crystal  system  method  remark  result
low-cristobalite SiO2(101) with 4.9 single silanol groups per square nanometre  reaction O-Zr(NMe2)3* + O3 → O-Zr(NMe2)2(NMeCH2-OOOH)* (oxidant's insertion; following O-H* + Zr(NMe2)4 → O-Zr(NMe2)3* + HNMe2; the grafted Zr is bonded to one O and one OH of the surface), in-plane supercell area 1.63 nm²  RPBE//r²SCAN+rVV10  not checked against measurements; an electron probably moves on adsorption; its electronic state is in doubt; the starting surface has a lower form; the surface has already gained unpaired spins  adsorption energy before reaction (negative if bound) -0.88 eV
Si(100)-(2×1), with one H on each dimer atom  reaction Si-H* + PCl3 → Si-PCl2* + HCl (ligand exchange on a hydrogen-ended surface), 1.18 nm² cell  rev-vdW-DF2//r²SCAN+rVV10  not checked against measurements  adsorption energy before reaction (negative if bound) -0.33 eV; reaction energy (from the separated reactants to the separated products) -0.16 eV; reaction energy (from the separated reactants to the adsorbed products, before desorption) -0.32 eV; desorption energy of the gaseous product 0.16 eV
Ge(001)-(2×1):Cl surface, apart from the reacting sites  reaction Si3H8(g) → Si2H5* + SiH3* (dissociative adsorption) at the two atoms of one dimer (bare Ge and bare Ge), in-plane supercell area 2.56 nm²  rev-vdW-DF2//r²SCAN+rVV10  not checked against measurements  adsorption energy before reaction (negative if bound) -0.97 eV